Computed values

With PBEsol on HSE06 geometries, we obtain for La on the Zr site adjacent to an O vacancy (La_Zr–V_O) in monoclinic ZrO2 (S = 1/2 center of charge -2 and roughly C1 symmetry, on the O site coordinated by 3 Zr at 2.09 Å on average) a combined contribution of all lanthanum atoms to the net spin magnetisation of 0.03 electrons, a combined contribution of all oxygen atoms to the net spin magnetisation of 0.31 electrons and a combined contribution of all zirconium atoms to the net spin magnetisation of 0.66 electrons.
With optB88-vdW//rev-vdW-DF2, we obtain for the reaction C2* → 2 C* on Al/Cu-terminated θ-CuAl2(101) (remark: not checked against measurements; the surface itself rearranges) a reaction energy E_rxn, non-interacting separate adsorbates of 0.16 eV.
With harmonic transition-state theory on rev-vdW-DF2, we obtain for the elementary step SiH3N(CH3)2* → SiH2N(CH3)2* + H* on the Si termination of tetragonal MoSi2(112) at 14.5 nm⁻² F precoverage (1.24 nm² surface supercell) (remark: this method missed its lab check on clean surfaces' barriers; the surface itself rearranges; the layer has a lower arrangement that the search missed; the barrier may be too high, as the path starts above the reactants' lowest state; the layer rearranges into a higher form than its reference, and a lower one may exist; may include a further rebuilding of the surface; may be too fast, as any rise to the separated fragments isn't counted) a log10 kf(200 °C) in s⁻¹ of 0.0, a log10 kf(300 °C) in s⁻¹ of 2.4 and a log10 kf(400 °C) in s⁻¹ of 4.1.
With DFT (r2SCAN), we obtain for an O atom (bonded to 2 In and 2 Zn; 3.26 Å from the defect) at an O vacancy holding two H (charge 0; as two H on metals; the missing O was bonded to 2 In and 1 Zn; nearest metals Zn at 1.8 Å, In at 1.9 Å, In at 2.4 Å, In at 3.1 Å and Zn at 3.6 Å) in amorphous indium-zinc oxide (1:2 In:Zn) (remark: not checked against measurements; a learned potential made the glass; with the core hole its sign may differ) an O 1s BE shift (initial state only) vs. mean O BE of the defect-free film of 0.47 eV and a ΔEB(O 1s, initial state) with respect to the same site in the defect-free cell of 0.18 eV.
With r2SCAN with HSE06 band edges, we obtain for Sr on the Al site (Sr_Al) in luzonite-type Ga3AlAs4 (chemically ordered alloy) (remark: a lower state may be missing; this method missed its lab check) an acceptor ionization energy (0/−) of 0.48 eV and an E_CBM - E(0/−) of 1.19 eV.
Calculations on Ga_Hf point defect close to the interface of amorphous HfO2 on amorphous InGaZnO4 (0.6 Å from interface 2 in a-HfO2, coordinated by 8 O) with TASK (remark: one site in one model; involves a charge at which the stack's own anions bond to each other; the same calculation in HSE06 missed its lab check) yield a disproportionation energy U_eff for 2 D^q → D^(q+1) + D^(q−1), q = 0 of 0.12 eV.
With DFT (r2SCAN), we obtain for Al on Zr's site next to Ta on Hf's site in HfZrO4 (Pc) (polar orthorhombic phase, Hf and Zr in alternate (001) planes, charge -2) a Bader partial charge q on one oxygen atom lying 0.7 Å from the defect center of -1.36 e, a Bader partial charge q on one oxygen atom lying 2.1 Å from the defect center of -1.38 e, a Bader partial charge q on one oxygen atom lying 2.3 Å from the defect center of -1.31 e, a Bader partial charge q on one oxygen atom lying 2.6 Å from the defect center of -1.34 e, a Bader partial charge q on one oxygen atom lying 2.8 Å from the defect center of -1.42 e and a Bader partial charge q on one zirconium atom lying 2.9 Å from the defect center of 2.38 e.
Calculations on a host O atom near the interface of HfO2 on Si(001) (1.2 Å into the amorphous HfO2 from interface 2, the lower (001) face of Si against HfO2, total charge +1, reaction: H in a bond of the channel → H on the interface's O) with HSE06 + transition-state theory with a kT/h prefactor (remark: one path at one site in one model; the reactants have a lower arrangement; not checked against measurements) yield a base-10 logarithm of the zero-point-corrected forward rate in s⁻¹ at 125 °C of -0.3 and a base-10 logarithm of the zero-point-corrected forward rate in s⁻¹ at 400 °C of 5.3.